Computed values

gaseous RuH(CO)4, name: tetracarbonylhydridoruthenium by ωB97X-D3(BJ) => lowest spin population on any one carbonyl ligand from Hirshfeld analysis 0.06, Hirshfeld spin pop. per CO ligand (max) 0.14